With r2SCAN on r2SCAN+rVV10 geometries, we obtain for a C atom (in C5H5; bonded to 2 C, and to Si of the surface) of reacted MgCp2 (turned into C10H10ClMg (with Cl from the slab, on Cl and Si)) on Si0.5Ge0.5(100)-(2×1), with one Cl on each dimer atom (coverage 0.82 per nm²) (remark: one random arrangement of the alloy; other products may be lower; less sure, as electrons probably drifted into a level that the hole pulls down) a Bader charge on core-ionised C, counting the hole's positive charge of -1.47 e and an increase in the adsorbate's Bader electron population with the core hole (an overestimate of the charge transfer) of 0.29. With r2SCAN on r2SCAN+rVV10 geometries, we obtain for a C atom (in C7H10NZr; bonded to H, 2 C and Zr; one of 5 alike) of the adsorbed product of the step O-Zr(C5H5)(NMe2)2* → O-Zr(C5H5)(NMeCH2)* + HNMe2 (earlier: ZrCp(NMe2)3 binds at O-H and loses NMe2 as HNMe2) on OH-terminated m-ZrO₂(1̄11) (4.5 bridging OH nm⁻²) (adsorbed at a surface density of 0.75 × 10¹⁴ per cm²) (remark: the product may have lower forms) a Bader atomic charge q(C) in the electronic ground state of -0.13 e, a Bader charge on core-ionised C, counting the hole's positive charge of -1.28 e, an increase in the adsorbate's Bader electron population with the core hole (an overestimate of the charge transfer) of 0.18 and an initial-state C 1s CLS range over like atoms (max − min) of 0.11 eV.